HSE06-D3(BJ) on r2SCAN+rVV10 geometries run on bilayer of GaSe-type Ga2SSe (S-Ga-Ga-Se from the bottom) on GaSe in AbbA AccA stacking, site letters run upward, cations lowercase and anions uppercase, layers constrained to equal in-plane lattice constants (remark: not checked against measurements; sensitive to the layer spacing, which this method didn't relax) finished: energy relative to AbbA BaaB stacking = 97.68 meV per unit cell